Simulation summary

Within LDA, the (001) facet of Li (Fm-3m) (slab thickness = 6.5 Å) is found to have a density of states within about 0.2 eV of the Fermi energy of 0.572 states/eV per atom.